1. wurtzite GaN (space group P6$_{3}$mc), Si–vacancy defect pair ($\mathrm{Si_{Ga}}$–$\mathrm{V_{Ga}}$), charge -2, atom: Si with 4 N at 1.69 to 1.81 Å, part of the defect: r2SCAN ground-state Bader charge of Si 3.04 e
2. outward migration of O at the Si-terminated (111) face of C54-phase TiSi$_{2}$, axes a < b < c, the most weakly bound atom of an adsorbed layer of 4.4 O atoms/nm² (3 per cell), with the others left on the surface, from its most stable site up to 2.15 Å deep to that on the surface: RPBE on rescaled rev-vdW-DF2 geometries (remark: not checked against measurements; the clean surface is partly reconstructed; metastable, as a structure with a displaced host atom lies lower) overall activation barrier E$_{a}$ (not ZPE-corrected) 0.13 eV
3. MeNH2 adsorbed on α-cristobalite SiO2(101) with 4.9 single silanols per nm², coverage 0.61 × 10¹⁴ cm⁻², molecular state: HSE06-D3//r2SCAN+rVV10 (remark: the same calculation in r2SCAN+rVV10 missed its lab check) E$_{ad}$ (negative values indicate attraction to the surface) -0.86 eV
4. Se on S's site in free-standing monolayer 2H-MoS2: HSE06 (remark: a lower bound, as the guest's own compounds aren't counted; not checked against measurements) neutral defect formation energy under Mo-rich conditions, with μ_Se referenced to solid Se -1.15 eV, neutral defect formation energy under S-rich conditions, with μ_Se referenced to solid Se 0.31 eV
5. rock salt AlN with Zn on 25% of the cation sites and Hf on 25% of the cation sites, stress-free, one quasi-random Al24Zn12Hf12N48 cell: r2SCAN+rVV10 effective coordination of Al atoms 5.6, mean bond distance of Al to its bonded neighbours 2.060 Å, effective coordination of Hf atoms 5.8, mean bond distance of Hf to its bonded neighbours 2.159 Å, effective coordination of Zn atoms 5.6, mean bond distance of Zn to its bonded neighbours 2.185 Å
6. clean NiAl(110), removal of one surface atom as Ni(g), cell area 0.92 nm²: rev-vdW-DF2//r2SCAN+rVV10 (remark: not checked against measurements; an upper bound) ΔE$_{removal}$ at the most favorable site found, with any ligands drawn from the surface 5.91 eV
7. Si–O bond cleavage by H2O in the PSG cluster model Si(OH)$_{3}$-OPO(OH)$_{2}$ in aqueous solution, in neat water with 3 additional explicit waters, associative route: PBE0-D3(BJ)/SMD//B3LYP-D4 (remark: this method missed its lab check; in ωB97M-V/SMD it lies below a neighboring minimum, so is no barrier from that side) free energy of the Si–O bond-forming transition state TS1 relative to the isolated reactants at 25 °C 12.1 kJ/mol
8. clean IrO$_{2}$(110), etch step Cl2(g) → 2 Cl (each on 1 Ir) (Cl2 breaking its Cl-Cl bond), cell area 1.20 nm²: r2SCAN+rVV10 (remark: the saddle may be that of another motion) Cl–Cl distance at the saddle point, bond broken by the reaction 2.20 Å, lower bound for the TS imaginary mode (magnitude) 31 cm⁻¹